First-principles data

crystal	space group	system	method	remark	result
an adlayer of atomic O on Pt(111)	-	1.29 nm² cell	rev-vdW-DF2	lies above a mixture of thinner and denser layers in rev-vdW-DF2	work function (12.4 per nm²) 6.48 eV; mean Bader charge per adsorbate (12.4 per nm²) -0.65 e; work function (13.2 per nm²) 6.54 eV; mean Bader charge per adsorbate (13.2 per nm²) -0.65 e
amorphous GaZnO_x (Ga/Zn = 5/1)	-	O atom (neighbours Ga at 1.79 Å (which has 3 O), Ga at 1.82 Å (4 O), Zn at 2.08 Å (5 O); 3.11 Å from the defect) at an O vacancy holding one H (charge 0; as H on metal; the missing O was bonded to 2 Ga and 1 Zn; nearest metals Ga at 1.8 Å, Ga at 2.0 Å, Zn at 2.4 Å, Ga at 3.1 Å and Ga at 3.1 Å)	HSE06 on r2SCAN geometries	a learned potential made the glass; this form is never the stable one in HSE06	net s spin on the atom (in its PAW sphere) 0.002 electrons; net p spin on the atom (in its PAW sphere) 0.059 electrons
organosilicate glass (SiCOH) in porous form (methyl:Si = 2:3, cell formula Si27C18O45H54)	-	reaction Si-O + H2O → Si-OH + H-O of one molecule with one Si-O bond, attack at the Si of one SiO3C1 unit, 1.62 Å bond taken as typical, leaving O shared by 2 Si with a bridging angle of 141°	PBE0-D3(BJ) on r2SCAN+rVV10 geometries	the glass is a bond-switching model	calculated gap of the cell at Γ (before the molecule comes) 7.82 eV; calculated gap of the cell at Γ (with the molecule beside it, before it reacts) 7.50 eV; calculated gap of the cell at Γ (at the transition state) 7.14 eV; calculated gap of the cell at Γ (in the product) 7.78 eV
bare Mo(110)	-	reaction Mo(CO)6 → Mo(CO)6* (between the inhibitors) at a full inhibitor layer of butylamine (bound by BuNH2 → C4H10N* + ½ H2; 5.9 per nm²), less one molecule per cell,, 1.54 nm² cell	r2SCAN+rVV10	not checked against measurements	reaction energy (from the separated reactants to the adsorbed products) -3.58 eV
5L WS2 (AbA BcB AbA BaB AcA)	-	stacking written from the bottom layer up, anion sites capitalized	LDA	not checked against measurements	valence band maximum relative to the vacuum above -5.332 eV; conduction band minimum relative to the vacuum above -4.389 eV
fluorine substituting for oxygen in amorphous indium gallium oxide with In:Ga = 1:1	-	in place of an O atom that was bonded to Ga at 1.88 and 1.90 Å and In at 2.18 Å, Fermi level at the bottom of the conduction band, with 1/2 F2 and 1/2 O2 as references	DD-PBE0	a learned potential made the glass; not checked against measurements; one site in one model; may include the glass's own relaxation	formation energy (charge +1) 0.04 eV; formation energy (charge -1) 0.61 eV
bare (0001) face of ruthenium	-	(cyclopentadienyl)tris(dimethylamido)hafnium adsorbed on a full inhibitor layer of trimethoxy(propyl)silane (bound by Si(nPr)(OMe)3 → SiC6H15O3* + ½ H2; 1.9 per nm²), supercell area 1.57 nm², p_gas = 10 Pa	transition-state theory on optB88-vdW//r2SCAN+rVV10	not checked against measurements; with estimated vibrations	log10 of the equilibrium fractional coverage by the intact molecule, ignoring reactions (250 °C) -6.7
amorphous 3:1:1 indium-gallium-zinc oxide	-	Ga atom (with a share of the trapped electrons; neighbours O at 1.87, 1.91 and 1.92 Å; nearest metal In at 2.66 Å; 1.61 Å from the defect) at an O vacancy (charge 0; the missing O was bonded to 3 In and 1 Ga; nearest metals Ga at 1.6 Å, In at 1.8 Å, In at 2.4 Å, In at 2.7 Å and In at 3.4 Å)	r²SCAN	a learned potential made the glass	gain of s electrons in the atom's sphere (relative to the same atom without the defect) 0.12
gas-phase reaction HfCl4 + SiH3NHSiH3 → Hf(N(SiH3)2)Cl3 + HCl	-	second reactant: a molecular model of an imide bridge; surface modeled: silicon nitride	transition-state theory with Eckart tunneling on CCSD(T)//ωB97X-D3(BJ)	not checked against measurements; another of the model's groups binds in the highest saddle, which may lie too low; its basis overbinds saddles with such heavy atoms, so the barrier is probably too low	log10 of the rate constant in cm³ molecule⁻¹ s⁻¹ (100 °C, high-pressure limit) -23.5; log10 of the rate constant in cm³ molecule⁻¹ s⁻¹ (200 °C, high-pressure limit) -21.7; log10 of the rate constant in cm³ molecule⁻¹ s⁻¹ (300 °C, high-pressure limit) -20.5; log10 of the rate constant in cm³ molecule⁻¹ s⁻¹ (400 °C, high-pressure limit) -19.6
(0001) surface of β-Si3N4 with 6.0 OH and 6.0 NH groups per square nanometre	-	reaction N-H* + Hf(NMe2)4 → N-Hf(NMe2)3* + HNMe2 (Hf(NMe2)4 = tetrakis(dimethylamido)hafnium) at a full inhibitor layer of bis(dimethylamino)dimethylsilane (bound by SiMe2(NMe2)2 + H* → SiC4H12N* + C2H7N; 2.0 per nm²), supercell area 1.50 nm², p_gas = 10 Pa	transition-state theory on r2SCAN+rVV10	not checked against measurements; a surface atom is drawn up, over an unknown barrier; from a constrained structure, not a true saddle; other bonds change too; the slab has a lower form; with estimated vibrations	log10 of the prefactor of the reaction from the adsorbed state in s⁻¹ (250 °C) 12.4; log10 of the rate constant of the reaction from the adsorbed state in s⁻¹ (250 °C) -35.0
interstitial oxygen in amorphous InGaZnO4 quenched at 270 K/ps	-	at a site where it rests at charge 0 as a peroxide ion, with O bonded to Ga at 1.84 Å, Zn at 2.01 Å, and O bonded to In at 2.13 Å	r²SCAN	a learned potential made the glass; not checked against measurements, and a related check on crystals missed; the RPA puts such levels lower in energy; one site in one model	transition level below conduction band (0/-2) 0.83 eV
inward diffusion of H at the Al-terminated γ-TiAl(110) surface	-	indices of the four-atom cell, 1.5 H atoms/nm², from its most stable site on the surface to that up to 2.15 Å deep	RPBE on rescaled rev-vdW-DF2 geometries	not checked against measurements	overall barrier (without zero-point energy) 0.95 eV
aqueous cleavage of the In-O bond of In(OH)2(H2O)-OGa(OH)2(H2O) (a cluster model of an oxide of In, Ga, Zn or Sn, such as IGZO or ITO) by HF	-	with 3 extra explicit water molecules and 1 M etchant, route where the new group first attaches to the metal	ωB97M-V/C-PCM//B3LYP-D4	this method missed its lab check; includes the metal's uptake of water; the metal may hold too few waters; forms with a further bridge, which can be much lower, were left out	Gibbs energy of the reactant complex relative to the separated reactants (25 °C) -80.1 kJ/mol; Gibbs energy of the first transition state relative to the separated reactants (In-F forms and In-O breaks, 25 °C) -48.6 kJ/mol; Gibbs energy of the intermediate relative to the separated reactants (with the bond whole and a new group other than water on the metal, 25 °C) -95.8 kJ/mol; Gibbs energy of the second transition state relative to the separated reactants (In-O breaks, 25 °C) -42.6 kJ/mol; Gibbs energy of the product complex relative to the separated reactants (25 °C) -67.3 kJ/mol
Si(001)-(2×1)-Cl surface with SB steps (rebonded)	-	reaction PH3(g) + Cl* → PH2* + HCl(g) (exchange with a surface group; the two bonds swap partners) at a surface Si atom that is rebonded to a step, 4.73 nm² slab cell	rev-vdW-DF2//r2SCAN+rVV10	not checked against measurements; includes a rearrangement after desorption	desorption energy of the gaseous product -0.11 eV
anatase TiO2	I41/amd	Pt on Ti's site	DD-RSH-CAM	spin-orbit coupling matters here, and is left out; less sure for a partly filled d or f shell	transition level above valence band (+2/0) 1.62 eV; transition level below conduction band (+2/0) 3.04 eV
Si replacing Al at the coincidence heterointerface of Al3Sc(111) and the Ti-terminated (111) face of TiN	-	A = 0.87 nm² per solute, coincidence lattice of 1:4 surface meshes, azimuthal rotation 0°, TiN strained by -3.4% and -3.4%	r²SCAN	this method missed its lab check; an idealized interface, with no sites tried inside the TiN; the conductor would break within itself first	Rice-Wang change in the work of separation per solute atom (negative if embrittling) (solute on the Al3Sc fracture surface) -0.19 eV; change in the work of separation per area (solute on the Al3Sc fracture surface) -0.04 J/m²